formula; symmetry; system; method; result
BaVCr2O7; Pmmn; -; PBE+U; net moment 0.27 μB per atom
La2ScAlO6; P4/mmm; P = 3 GPa; PBEsol; volume 11.7 Å³ per atom
Pt2Bi3P; P21; -; PBEsol; volume 22.7 Å³ per atom
In4AlP2Sb3; R3m; -; PET-MAD-S 1.6 (machine-learned potential); elastic constant C44 21.62 GPa